Ca$_{2}$LaTaN$_{4}$ [Pmn2$_{1}$]
functional: r2SCAN meta-GGA
splitting of the top two valence bands: 0.06 eV

C$_{2}$HO$_{2}$Br$_{3}$ [C2/c]
functional: r2SCAN+rVV10
splitting of the top two valence bands: 0.00 eV

NaLiY$_{2}$F$_{8}$ [Cmcm]
functional: r2SCAN meta-GGA
splitting of the top two valence bands: 0.00 eV

Fr$_{5}$Br$_{4}$Cl [Immm]
functional: r2SCAN+rVV10
splitting of the top two valence bands: 0.00 eV

CsInF4·2H2O [C2/c]
functional: r2SCAN meta-GGA
splitting of the top two valence bands: 0.01 eV

KAg2AsBr6 [R3, no. 146]
functional: r2SCAN+rVV10
splitting of the top two valence bands: 0.00 eV

RbLi2YCl6 [R-3, no. 148]
functional: r2SCAN+rVV10
splitting of the top two valence bands: 0.00 eV

ScHBr$_{2}$ [R3m]
functional: r2SCAN+rVV10
splitting of the top two valence bands: 0.96 eV

thallium hafnium bromide [R$\bar{3}$]
functional: r2SCAN+rVV10
splitting of the top two valence bands: 0.08 eV

CsLaMgSe3 [Cmcm, no. 63]
functional: r2SCAN+rVV10
splitting of the top two valence bands: 0.00 eV

CsRbPbS$_{2}$ [C2/m]
functional: r2SCAN+rVV10
splitting of the top two valence bands: 0.26 eV

Cs$_{3}$BAs$_{2}$ [C2/c]
functional: r2SCAN+rVV10
splitting of the top two valence bands: 0.00 eV